compound, symmetry, system, functional, remark, result
CuNiCo6Al4, "I4/mmm, No. 139", -, optB86b-vdW, -, average DOS within approximately ±0.4 eV of the Fermi level 0.987 states/eV per atom; spin polarisation in the vicinity of the Fermi level -33.42 %; largest atomic spin magnetic moment 0.646 μB
Hf2GaC, "R-3m, No. 166", "V_Hf⁰, 28-atom cell", r2SCAN+SOC, -, average DOS within approximately ±0.4 eV of the Fermi level 0.383 states/eV per atom
ZrCd3, "Pm-3m, No. 221", -, HSE06, -, average DOS within approximately ±0.4 eV of the Fermi level 0.638 states/eV per atom
Fe6PtNi5, "Cmmm, No. 65", "V_Fe⁰ (next to 4 Fe, 6 Ni and 2 Pt), 36-atom cell", r2SCAN+rVV10, -, average DOS within approximately ±0.4 eV of the Fermi level 0.628 states/eV per atom; spin polarisation in the vicinity of the Fermi level -55.49 %; net μ_spin per cell 61.13 μB; largest atomic spin magnetic moment 3.144 μB
La3Co2In4, P3, "Hg substituting for In (next to 3 In and 6 La), 1 in 12", LDA, doubtful: the result may owe much to the strain of another method's geometry, average DOS within approximately ±0.4 eV of the Fermi level 0.830 states/eV per atom
La6AlBi, "P4/mmm, No. 123", "Ga_Al, 1 in 4", r2SCAN+SOC, -, average DOS within approximately ±0.4 eV of the Fermi level 1.175 states/eV per atom
TiCr3Te8, R-3m, -, TM, -, average DOS within approximately ±0.4 eV of the Fermi level 0.458 states/eV per atom; largest atomic spin magnetic moment 2.803 μB
PtSbSe, "P2_13, No. 198", -, SOGGA, -, average DOS within approximately ±0.4 eV of the Fermi level 0.434 states/eV per atom
Ta3Nb4Mo, "Im-3m, No. 229", -, LDA, -, average DOS within approximately ±0.4 eV of the Fermi level 1.283 states/eV per atom
K3ZrNb2O9, P-3m1, "neutral K vacancy (site 1 of 2), 30-atom cell", HSE06, -, average DOS within approximately ±0.4 eV of the Fermi level 0.393 states/eV per atom
Ta3MoC2, "P3m1, No. 156", "N_C (next to 3 Mo and 3 Ta), 1 in 8", r2SCAN, -, average DOS within approximately ±0.4 eV of the Fermi level 0.346 states/eV per atom
UPd2Al3, P6/mmm, "neutral U vacancy, 36-atom cell", PBEsol, not the ground state, average DOS within approximately ±0.4 eV of the Fermi level 1.240 states/eV per atom; spin polarisation in the vicinity of the Fermi level 56.83 %; net μ_spin per cell 11.37 μB; largest atomic spin magnetic moment 2.045 μB
InTeS, "Cmcm, No. 63", -, BEEF-vdW, -, average DOS within approximately ±0.4 eV of the Fermi level 0.212 states/eV per atom
Ag3ZrSe4, Fmm2, -, LDA, -, average DOS within approximately ±0.4 eV of the Fermi level 0.629 states/eV per atom
Mo2Ga2C, "P6_3/mmc, No. 194", -, PBEsol, -, average DOS within approximately ±0.4 eV of the Fermi level 0.416 states/eV per atom; G_Hill 92.79 GPa; polycrystalline Young's modulus (Hill) 235.3 GPa; elastic stiffness c11 273.9 GPa; elastic stiffness c12 79.33 GPa; elastic stiffness c13 118.2 GPa
Ca5Sb3, "P6_3/mcm, No. 193", "Bi_Sb, 1 in 12", PBEsol, -, average DOS within approximately ±0.4 eV of the Fermi level 0.321 states/eV per atom